Computed values

Q: What does PBEsol on HSE06 geometries give for a Zr<sub>Al</sub>-S<sub>N</sub> pair in AlN (aluminum nitride) (charge 0, spin 1, about C3v symmetry, nucleus: Al with 3 N at 1.85 to 1.87 Å and 1 S at 2.19 Å, 3.77 Å from the atom with the most spin, mean of 3 alike)?
A: The ²⁷Al nuclear quadrupole coupling constant (NQCC) is 9.34 MHz and the Voronoi atomic spin population ρ is 0.025 electrons.

Task: estimate the PBEsol on HSE06 geometries result for a Mg<sub>Al</sub>-F<sub>O</sub> pair in sapphire (aluminum oxide) (charge +1, spin 1/2, about C1 symmetry, nucleus: Al with 6 O at 1.82 to 2.08 Å, 2.08 Å from the atom with the most spin) (remark: HSE06, which gave the structure, may spread the hole too far).
Answer: ²⁷Al nuclear quadrupole coupling constant (NQCC) 3.26 MHz and Voronoi atomic spin population ρ -0.003 electrons